Simulation summary

Q: What does r2SCAN+rVV10 give for polar orthorhombic (Pca21) ZrO2 with La on 6.25% of the cation sites and compensating vacancies on 1.56% of the O sites ((001) film at 0% biaxial strain, one quasi-random Zr30La2O63 cell, single domain, axis 1 the long one and 3 along the polarization as counted from fluorite)?
A: The clamped-ion piezoelectric constant e33 is 0.61 C/m², the internal-strain part of the piezoelectric constant e33 is -2.29 C/m² and the clamped-ion elastic constant C33 is 408 GPa.

Task: estimate the r2SCAN + harmonic transition-state theory result for an N dangling bond (backed by two Si) near the interface of nitrided SiO2 on Si0.75Ge0.25(110) strained to Si (0.3 Å into the amorphous SiO2 from interface 2, total charge +1, reaction: N-H → bare N + H in a nearby bond) (remark: one path at one site in one model; the bonds that change differ from those named; a carrier stays in the bands, so the reacting atoms have another charge; only H's modes are counted; no tunnelling; not checked against measurements).
Answer: kinetic isotope effect on the forward rate, hydrogen over deuterium (at 125 °C) 4.6 and kinetic isotope effect on the forward rate, hydrogen over deuterium (at 400 °C) 2.6

Task: estimate the ωB97M-V/SMD//B3LYP-D4 result for the third transition state in the aqueous cleavage of the Si-N bond of Si(OPO(OH)2)(OH)2-NHSiH3 (a cluster model of nitride in phosphoric acid) by water (helped by H3PO4) (3 further explicit waters, etchant at 1 mol/L, associative path; at this point: Si-N breaks).
Answer: Si-N Wiberg bond order (bond to the leaving group) 0.17, intrinsic atomic orbital charge on the central Si 1.92 e and intrinsic atomic orbital charge on the leaving N -0.99 e

Task: estimate the LAK result for fcc Ir (Fm-3m) (remark: not checked against measurements).
Answer: product ρλ of resistivity and mean free path (constant mean free path) 3.79 ×10⁻¹⁶ Ω m²

Task: estimate the rev-vdW-DF2 result for single Co atom on suspended single-layer 1H-NbS2 with one V_S in the top face (landing site when arriving from above, periodic 47-atom sheet).
Answer: work function (on the atom's side) 5.98 eV

Q: What does ωB97M-V//ωB97X-D3(BJ) give for the gas-phase dissociative electron attachment e⁻ + ScCl2(SMe) → ScCl2 + SMe⁻ (remark: not checked against measurements; unsure, as CCSD(T) disagrees)?
A: The thermochemical threshold energy at 0 K is 1.81 eV.

Q: What does r2SCAN ΔSCF give for the O-Sn pair (O_i–Sn_Hf) in monoclinic hafnium oxide (charge +2, atom: O with 2 O at 1.46 to 1.51 Å and 2 Hf at 2.26 to 2.60 Å, part of the defect) (remark: such values missed their lab check; less sure, as charge may have moved towards the hole)?
A: The core-level O 1s binding-energy shift (relative to the mean over O's sites in the perfect crystal) is 5.47 eV and the final-state (screening) part of the O 1s shift (relative to the mean over O's sites in the perfect crystal) is -0.65 eV.

Task: estimate the r2SCAN-D4//ωB97X-D3(BJ) result for the gas-phase bond fission of ScCl3(AsH3) yielding ScCl2(AsH3) + Cl (remark: not checked against measurements).
Answer: bond dissociation energy at 0 K 5.32 eV

Task: estimate the transition-state theory on r2SCAN+rVV10 result for MoCl5 adsorbed on a full inhibitor layer of bis(dimethylamino)dimethylsilane (bound by SiMe2(NMe2)2 → SiC6H17N2* + ½ H2; 2.0 per nm²), less one molecule per cell, on bare (110) face of molybdenum (10 Pa gas pressure, 1.54 nm² cell) (remark: not checked against measurements; the inhibitors move aside, over an unknown barrier; with estimated vibrations).
Answer: log10 of the equilibrium fractional coverage by the intact molecule, ignoring reactions (400 °C) 0.0

Task: estimate the LAK on r2SCAN geometries result for an In atom (bonded to 5 O; 3.74 Å from the defect) at interstitial H (charge -1; as H on metal; nearest metals Zn at 1.6 Å, Zn at 2.6 Å, Ga at 2.7 Å, Zn at 3.1 Å and In at 3.1 Å) in amorphous InGaZnO4 of low density (5.24 g/cm³) (remark: such values missed their lab check, which had only other elements; a learned potential made the glass; usually not the lowest form at this charge).
Answer: quadrupole coupling C_Q of ¹¹⁵In 194 MHz

Q: What does r2SCAN give for H on the P site (HP) in zinc-blende aluminum phosphide?
A: The unpaired electrons (charge +2) is 0.0, the unpaired electrons (charge 0) is 0.0, the unpaired electrons (charge -1) is 1 and the local moment on the H atom (charge -1, in its PAW sphere) is -0.01 μB.

Q: What does PBEsol give for La/Al co-doped SrTiO3 perovskite (1 La replacing Sr and 1 Al replacing Ti per 4 f.u.) (lowest-energy configuration found, (001) film under -1% biaxial strain, space group P2, pseudocubic axes with a ≤ b, single domain, constant strain, 0 K) (remark: the same calculation in r2SCAN+rVV10 missed its lab check; for one orientation of the dopants; r2SCAN+rVV10 missed a lab check of how strain shifts anatase's soft mode; omits the quantum motion that keeps real SrTiO3 non-polar)?
A: The polarization induced by 1 MV/cm (normal to the film, in the softer sense) is 6.28 μC/cm² and the energy density stored at 1 MV/cm (normal to the film, in the softer sense) is 3.06 J/cm³.

Task: estimate the r2SCAN+rVV10 result for a 6-atom Mo cluster on θ-TaN(0001), with a full layer of NH in the places of the next N (lowest form found, unreacted with the surface) (remark: this method missed its lab check; a larger cell may hold a lower, longer shape; rests on an intact structure that is metastable against reacting with the surface; the program warned about an electronic state; the slab's magnetism may be an artefact; an idealized termination).
Answer: binding energy per atom against isolated adatoms (positive if bound) 0.77 eV, energy per atom relative to the bulk metal 2.46 eV, binding energy per atom against free atoms (positive if bound) 3.53 eV, energy to split into adsorbed clusters of 4 and 2 atoms 1.81 eV and energy to split into adsorbed clusters of 3 and 3 atoms 1.44 eV

Q: What does r2SCAN-D4//ωB97X-D3(BJ) give for the gas-phase dissociation MoF5(SMe) → MoF4(SMe) + F (remark: not checked against measurements)?
A: The bond dissociation energy at 0 K is 3.51 eV.

Q: What does r2SCAN-D4//ωB97X-D3(BJ) give for the gas-phase reaction Hf(CH3)2Cp2 + Si(OH)(CH3)(OSiH3)2 → Hf(OSi(CH3)(OSiH3)2)(CH3)Cp2 + CH4 (second reactant: a molecular model of a silanol beside a methyl; surface modeled: a low-k organosilicate) (remark: not checked against measurements)?
A: The reaction enthalpy at 298 K is -207.2 kJ/mol.

Task: estimate the PBEsol with a finer k-mesh on r2SCAN+rVV10 geometries result for a P4mm PbTiO3(001) slab between two RuO2-terminated SrRuO3(001) electrodes held at the same potential (17 cation planes thick, ending in PbO, cubic perovskite SrRuO3 strained to fit the film, abrupt single-domain model, with Sr in place of all the outermost cations at its top interface, at the bottom electrode) (remark: the same calculation in r2SCAN+rVV10 missed its lab check; carriers spilled into the film in r2SCAN+rVV10, so barriers and fields reflect a pinned band edge, not the interface; sensitive to spin; a band edge is near the Fermi level in r2SCAN+rVV10, so carriers may spill into the film; includes any change in the interface's bonding).
Answer: change in the electron barrier on polarization switching (pointing away from the electrode minus toward it) 0.88 eV

Task: estimate the r2SCAN result for an O atom (bonded to 1 In and 2 Ga; 3.25 Å from the defect) at an O vacancy holding two H (charge +2; as one H on metal and a hydroxyl; the missing O was bonded to 1 In, 2 Ga and 1 Zn; nearest metals Ga at 1.7 Å, Ga at 2.2 Å, In at 2.4 Å, Zn at 2.5 Å and Zn at 3.6 Å) in amorphous mixed oxide of indium, gallium and zinc in the atomic proportions 1:2:1 (remark: not checked against measurements; a learned potential made the glass; without the cell's charged background, about 0.2 eV higher per unit of positive charge; with the core hole its sign may differ).
Answer: initial-state O 1s binding-energy shift (relative to its element's mean in the defect-free film) -0.02 eV and initial-state O 1s binding-energy shift (relative to the same atom without the defect) 0.17 eV

Q: What does rev-vdW-DF2//r2SCAN+rVV10 give for the reaction HfCl4 → HfCl3* + Cl* at a full inhibitor layer of acetylacetone (enol) (bound by Hacac → C5H7O2* + ½ H2; 2.7 per nm²), less one molecule per cell, on bare Cu(111) (1.48 nm² cell) (remark: not checked against measurements; its electronic state is in doubt)?
A: The activation barrier (from the adsorbed state) is 1.06 eV.

Q: What does RPBE at r2SCAN's lattice give for the H-Sc pair (H_i–Sc_Al) in aluminum nitride (charge -1, Cs symmetry, local vibrational mode: the highest of 3, mainly a stretch of Sc-H)?
A: The harmonic wavenumber is 1715 cm-1.

Task: estimate the r2SCAN on HSE06 geometries result for Ag on the Si site (AgSi) in low quartz (silica) (charge -2, spin 1/2, about C2 symmetry, nucleus: Si with 4 O at 1.59 to 1.62 Å, 6.23 Å from the atom with the most spin, mean of 2 alike) (remark: the isotropic part lacks core polarization).
Answer: isotropic ²⁹Si hyperfine coupling a -1.16 MHz and axial ²⁹Si hyperfine coupling b (A∥ = a + 2b) -0.15 MHz

Task: estimate the PBEsol + Boltzmann transport with a constant relaxation time result for Au3Cd (Pm-3m) (r2SCAN structure) (remark: the same calculation in r2SCAN missed its lab check on Hall coefficients for a constant mean free path).
Answer: ordinary weak-field Hall coefficient at 295 K (negative if electron-like) -0.349 ×10⁻¹⁰ m³/C

Task: estimate the RPBE//rev-vdW-DF2 result for the (010) face of orthorhombic hafnium monosilicide (Pnma, #62) (axes: 6.9 × 3.8 × 5.2 Å) (remark: not checked against measurements).
Answer: surface energy 1.69 J/m2

Q: What does B2GP-PLYP-D3(BJ)//ωB97X-D3(BJ) give for the gas-phase dissociation WO2(NH2) → WO(NH2) + O (remark: not checked against measurements)?
A: The bond dissociation energy at 0 K is 7.67 eV.

Task: estimate the r2SCAN result for O vacancy with added N near the amorphous HfO2/amorphous InGa3Zn2O8 interface (0.1 Å deep in a-HfO2, measured from interface 2) (remark: one site in one model; a metastable level in HSE06; the glass itself may hold the carrier; the same calculation in HSE06 missed its lab check).
Answer: transition level above valence band of amorphous InGa3Zn2O8 (0/-1) 0.72 eV